Computed values

With HSE06, we obtain for Ti substituting for V in rutile VO2 [P42/mnm] (1 in 8) a total spin magnetic moment of the cell of 7 μB and a maximum site-projected spin moment of 0.907 μB.
With HSE06, we obtain for the (11-20) surface of CsKCd2Sb2 [P-3m1, trigonal] (7.2 Å thick film) a theoretical band gap of 1.06 eV.
With HSE06, we obtain for Ca2Pd4PAs3 [P-4m2, tetragonal] a mean density of states in a window of roughly ±0.4 eV centred on EF of 0.374 states/eV per atom.
Calculations on the (101) surface of TiAu4 [I4/m] (10.1 Å film) with r2SCAN yield a workfunction of 5.06 eV.
Measurements on ZnSe (F-43m) find a band gap of 2.7 eV (p-type). Calculations on the (100) surface of ZnSe [Pmmn, orthorhombic] (6.0 Å thick film) with r2SCAN yield a theoretical Eg (direct) of 2.421 eV.
Calculations on BaSr3Zn8Al2Sn6 [Fmm2, orthorhombic] with HSE06 yield a formation energy per atom of -0.38 eV/atom.
With HSE12s, we obtain for the (100) surface of Zn4O3S [I-42m] (11.9 Å film) an EA of 3.90 eV.
Calculations on HfNb2Ir9 [P-3m1] with r2SCAN yield a formation energy per atom of -0.75 eV/atom.
With SevenNet-l3i5 (machine-learned potential), we obtain for CsNa5Bi2 [P3m1, trigonal] (remark: doubtful: it relaxed to a cell whose proportions differ from the given one's by over 8%) an atomic volume of 41.5 Å³ per atom.
With HSE06+D3(BJ), we obtain for a neutral Se vacancy (site 2 of 4) in WVS2Se2 [P1, triclinic] (cell size N_atoms = 24) a mean density of states in a window of roughly ±0.4 eV centred on EF of 0.280 states/eV per atom.
Calculations on the (11-20) surface of KAcSeTe [R3m, rhombohedral] (4.6 Å thick film) with r2SCAN yield a theoretical Eg (direct) of 2.918 eV.
With r2SCAN, we obtain for a neutral Sn vacancy in SnSiO3 [R-3, rhombohedral] (30 atoms per supercell, pure elements as reference) an E_f of 5.40 eV.
With PBEsol, we obtain for ZnGeSbP [I212121, orthorhombic] (remark: doubtful: the gap is so narrow that the bands may be crossed or inverted) a theoretical band gap of 0.03 eV.
Calculations on the (101) surface of Sr8Ca [I4/mmm] (10.6 Å film) with r²SCAN+rVV10 yield a mean density of states in a window of roughly ±0.2 eV centred on EF of 1.322 states/eV per atom.
With MACE-MPA-0 (machine-learned potential), we obtain for Ru substituting for Ti in TiS3 [P21/m] (1 in 8) (remark: doubtful: it includes the strain energy of another functional's geometry) a substitutional energy of 4.04 eV.
Calculations on CrNbCN [P4/mmm, tetragonal] with r2SCAN yield a unit cell dimension a of 3.112 Å and a lattice constant c of 4.244 Å.